Simulation summary

compound & symmetry & case & theory & remark & result \\
\hline
monoclinic Zr2TaNbN4 & #10 & external pressure of 8 GPa & MS2 & - & density of states within about 0.2 eV of the Fermi level 0.345 states/eV per atom \\
Cu5Ge2 & R-3m & -3.6% biaxial strain in the (0001) plane, other dimensions held & DFT-PBE & - & density of states within about 0.2 eV of the Fermi level 0.306 states/eV per atom; mean in-plane stress, positive in tension -11.70 GPa \\
orthorhombic HfTi2ZrSi4 & #47 & - & DFT-PBE & - & density of states within about 0.2 eV of the Fermi level 0.547 states/eV per atom \\
LaFe3Sn2 & P6/mmm & +1.6% biaxial strain in the (0001) plane & DFT-r2SCAN & - & density of states within about 0.2 eV of the Fermi level 0.688 states/eV per atom; spin polarisation near the Fermi level -5.92 %; largest spin moment on one atom 2.813 μB \\
monoclinic MnFePd3Co3 & #10 & - & DFT-PBEsol & - & density of states within about 0.2 eV of the Fermi level 0.955 states/eV per atom; spin polarisation near the Fermi level -51.46 %; largest spin moment on one atom 3.363 μB \\
Fe4Co3Pt & Cmmm & -1% uniaxial strain along [010] & DFT-PBEsol & - & density of states within about 0.2 eV of the Fermi level 0.896 states/eV per atom; spin polarisation near the Fermi level -56.55 %; largest spin moment on one atom 2.706 μB; energy relative to the unstrained cell 0.496 meV/atom; uniaxial stress, positive in tension -1.417 GPa \\
hexagonal GdCo3B2 & #191 & uniaxial strain ε = -3% along [0001] & DFT-r2SCAN & - & density of states within about 0.2 eV of the Fermi level 0.323 states/eV per atom; spin polarisation near the Fermi level 10.72 %; largest spin moment on one atom 6.761 μB \\
hexagonal AsTe & #194 & input structure: wurtzite (B4) & DFT (LDA) & doubtful & density of states within about 0.2 eV of the Fermi level 0.604 states/eV per atom \\
tetragonal SrSc2PbO6 & #123 & - & DFT-PBEsol & - & density of states within about 0.2 eV of the Fermi level 0.972 states/eV per atom \\
orthorhombic Ti2SiGe & #47 & applied [010]–[001] shear of +4.5% & WC & - & density of states within about 0.2 eV of the Fermi level 0.541 states/eV per atom \\
tetragonal Ba2MnFeO6 & #123 & +3% (001) biaxial strain & DFT-r2SCAN & - & density of states within about 0.2 eV of the Fermi level 0.131 states/eV per atom; spin polarisation near the Fermi level 63.35 %; largest spin moment on one atom 3.104 μB \\
TaW2Mo & P2/m & +2% uniaxial strain along [010] & DFT-PBE & - & density of states within about 0.2 eV of the Fermi level 0.387 states/eV per atom; mean Fermi velocity 7.435 10⁵ m/s; energy relative to the unstrained cell 5.873 meV/atom; uniaxial stress, positive in tension 5.851 GPa \\
tetragonal W2N & #136 & in the unit cell of Ti2N & DFT-PBEsol & - & density of states within about 0.2 eV of the Fermi level 0.566 states/eV per atom \\
trigonal Hf3Zr3C4 & #156 & in the unit cell of Hf3Ti3C4 & DFT-PBEsol & - & density of states within about 0.2 eV of the Fermi level 0.175 states/eV per atom \\
orthorhombic Nb2AsP & #44 & +1% (001) biaxial strain, out-of-plane dimension fixed & DFT-PBE & doubtful & density of states within about 0.2 eV of the Fermi level 0.187 states/eV per atom \\
tetragonal LiPb & #123 & - & DFT (LDA) & - & density of states within about 0.2 eV of the Fermi level 0.336 states/eV per atom; mean Fermi velocity 13.55 10⁵ m/s \\